{"compound": "LaCu4Al6", "space_group": "P-6m2, No. 187", "method": "r2SCAN meta-GGA", "density [g cm⁻³]": 5.30, "E_hull (compound itself excluded from the hull) [meV/atom]": 13, "atomisation energy per atom [eV/atom]": 4.10, "N(EF) [per eV per atom]": 0.25}
{"compound": "CaBiO2Cl", "space_group": "P21/m", "method": "r2SCAN meta-GGA", "density [g cm⁻³]": 5.31, "E_hull (compound itself excluded from the hull) [meV/atom]": -63, "atomisation energy per atom [eV/atom]": 4.50}
{"compound": "MgZr3O", "space_group": "Cmcm, No. 63", "method": "r2SCAN meta-GGA", "density [g cm⁻³]": 5.63, "E_hull (compound itself excluded from the hull) [meV/atom]": 85, "atomisation energy per atom [eV/atom]": 5.46, "N(EF) [per eV per atom]": 0.56}
{"compound": "InZr2Te4", "space_group": "P2/m, No. 10", "method": "r2SCAN meta-GGA", "density [g cm⁻³]": 5.62, "E_hull (compound itself excluded from the hull) [meV/atom]": 35, "atomisation energy per atom [eV/atom]": 4.15, "N(EF) [per eV per atom]": 0.40}
{"compound": "Cs24LaPr7O24", "space_group": "Cm, No. 8", "method": "r2SCAN0", "density [g cm⁻³]": 4.91, "E_hull (compound itself excluded from the hull) [meV/atom]": 68}
{"compound": "beta-BiF3", "method": "r2SCAN+rVV10", "density [g cm⁻³]": 8.35, "E_hull (compound itself excluded from the hull) [meV/atom]": -333, "atomisation energy per atom [eV/atom]": 3.97, "measured": "BiF3 (cubic, Fm-3m): density 8.3 g/cm³ (298 K); BiF3 (phase not stated): cohesive energy 3.47 eV per atom (heats of formation)"}
{"compound": "NiCuAl", "space_group": "Cmcm", "method": "r2SCAN meta-GGA", "density [g cm⁻³]": 7.07, "E_hull (compound itself excluded from the hull) [meV/atom]": 37, "atomisation energy per atom [eV/atom]": 4.46, "N(EF) [per eV per atom]": 0.26}
{"compound": "Fe21Al2B6", "space_group": "Fm-3m, No. 225", "method": "r2SCAN meta-GGA", "density [g cm⁻³]": 7.05, "E_hull (compound itself excluded from the hull) [meV/atom]": 44, "atomisation energy per atom [eV/atom]": 5.07, "N(EF) [per eV per atom]": 0.60}